DFT results

* NaLiSi2 (Imm2), external pressure of 1.5 GPa: GGA-PBE longest center-to-vertex distance in the Na coordination polyhedron 3.154 Å, ΔV/V -8.823 %